{"compound": "cubic PaHfRh2", "space_group": "No. 225", "method": "r²SCAN", "formation energy [eV per atom]": -0.61}